First-principles data

[RS-DDH+SOC] InBiTa₂O₈ in P1̄, (001) plane strained biaxially by -1.6%: theoretical bandgap = 4.62 eV
[PBEsol] Y2BiSbS6 in Pm: V/N = 22.8 Å³/atom
[AFQMC] rocksalt KF: cohesive energy per atom = 3.830 eV atom⁻¹ [measured: cohesive energy = 174 kcal/mol (total bonding energy per mole of formula units)]
[r²SCAN] Pd₃PtSn₄ in Pm: V/N = 19.5 Å³/atom
[PET-OMat-S (machine-learned potential)] WRh3 in P63/mmc: frequency of the lowest Γ-point optical mode (negative values denote imaginary frequencies) = 97.08 cm⁻¹
[r2SCAN+rVV10] Sb2S2Se in R-3m, -2.25% biaxial strain in the (0001) plane, other dimensions held: average in-plane normal stress (+ tensile, − compressive) = -3.150 GPa
[PBEsol] CsInBr₃ in Imm2 (remark: doubtful): direction-averaged hole mass mh (harmonic mean) = 1.561 mₑ
[PET-OMat-S (machine-learned potential)] PdSnBi2 in Cmmm: isotropic shear modulus μ (Hill approximation) = 14.69 GPa, E_Hill = 40.08 GPa, νH = 0.364, polycrystalline longitudinal sound velocity = 2.689 km/s, polycrystalline shear wave velocity = 1.243 km/s, Debye temperature from elastic constants = 137.1 K
[PBEsol] Be2HgZnS4 in Cm: incompressibility = 78 GPa
[PBEsol] Sr2In2O5 in C2/m: static dielectric constant κ = 15.1
[r2SCAN+rVV10] HfPd₂P₂ in P3̄m1: theoretical bandgap = 0.00 eV
[HSE06] ordered Sn₀.₂₅Si₀.₇₅ in Cm: theoretical bandgap = 0.83 eV
[MACE-MPA-0+D3(BJ) (machine-learned potential)] InSbSe3 in Cmc21, +1.5% uniaxial strain along [100]: frequency of the lowest Γ-point optical mode (negative values denote imaginary frequencies) = 26.04 cm⁻¹
[PET-OMAD-S (machine-learned potential)] HfZn₂ in P3̄m1: E_form = -0.16 eV atom⁻¹
[PBEsol] K₂Li₂SeTe in P4mm: E_form = -1.13 eV atom⁻¹
[r2SCAN0] Mg₂ZnN₂ in I4/mmm, -3.6% biaxial strain in (100), no Poisson relaxation: theoretical bandgap = 1.88 eV
[MS2] BaCaTiSnO₆ in F4̄3m: V/N = 12.9 Å³/atom
[HSE06] LuAuOS in Cmme, at the lattice parameters of LaAuOS: theoretical smallest direct gap = 1.176 eV
[HSE06+D3(BJ)] Mo₃SSe₄Te in Cm, (100) plane strained biaxially by -1.2%: theoretical smallest direct gap = 1.885 eV
[PBEsol] ordered Sn₀.₃₇₅Ge₀.₃₇₅Si₀.₂₅ in R3m: density of states N(E) averaged over approximately EF ± 0.2 eV = 0.180 states/eV per atom
[PBEsol] ordered Cd₀.₅Hg₀.₅Se in P4/mmm: frequency of the lowest Γ-point optical mode (negative values denote imaginary frequencies) = 39.85 cm⁻¹
[PET-OMat-S (machine-learned potential)] Hf₄InGeN₂ in P6̄m2: V/N = 16.2 Å³/atom
[HSE06] Ca2Ni4B4ON in Cmmm: V/N = 10.4 Å³/atom
[PET-OMat-S (machine-learned potential)] Cu2GeSTe2 in Imm2: isotropic shear modulus μ (Hill approximation) = 21.86 GPa, E_Hill = 57.94 GPa, νH = 0.325, polycrystalline longitudinal sound velocity = 3.905 km/s, polycrystalline shear wave velocity = 1.988 km/s, Debye temperature from elastic constants = 228.8 K
[r²SCAN] Sn₄SSeTe₂ in R3m, +3.6% biaxial strain in (112̄0), no Poisson relaxation (remark: doubtful: the cells may differ in a second way, such as a distortion that only some of them made, so their differences needn't come from the stated change): mean nearest-neighbor separation = 2.923 angstrom, shortest Se–neighbor distance in the first coordination shell = 2.879 angstrom, distance from selenium to the furthest atom in its first coordination sphere = 3.474 angstrom
[PBEsol+DMFT] MgYNi2Bi2 in P-3m1: maximum long-time d-shell magnetic moment in the paramagnetic phase = 0.070 Bohr magnetons, largest equal-time local magnetic moment of any d shell = 0.892 Bohr magnetons, quasiparticle mass enhancement factor m*/mb = 1.212
[WC] TiNb₂AlC₂ in P3m1: density of states N(E) averaged over approximately EF ± 0.4 eV = 0.349 states/eV per atom
[r²SCAN] SnHgS₂ in P3m1, +1% uniaxial deformation along [112̄0] (remark: doubtful: it relaxed to a cell whose proportions differ from the given one's by over 8%): frequency of the lowest Γ-point optical mode (negative values denote imaginary frequencies) = 14.25 cm⁻¹
[SG4] In₂Ga₂AsSb₃ in Pmm2, (100) plane strained biaxially by +1% (remark: without LO-TO splitting): highest Γ-point phonon frequency = 219 cm⁻¹
[r²SCAN] ordered Ge₀.₁₂₅Si₀.₈₇₅C in P4̄m2: theoretical density = 3.603 g/cm^3, mean nearest-neighbor separation = 1.893 angstrom, lattice parameter a = 3.099 angstrom, unit-cell parameter c = 17.52 angstrom, ⟨dNN⟩ (Ge site, 4-fold coordination) = 1.952 angstrom
[PBEsol+DMFT] Ir₂Ni₄In₂BC in I4/mmm: maximum long-time d-shell magnetic moment in the paramagnetic phase = 0.066 Bohr magnetons, largest equal-time local magnetic moment of any d shell = 1.005 Bohr magnetons, quasiparticle mass enhancement factor m*/mb = 1.211
[HSE06+D3(BJ)] Ge₃S₅Se in Cm: E_form = -0.37 eV atom⁻¹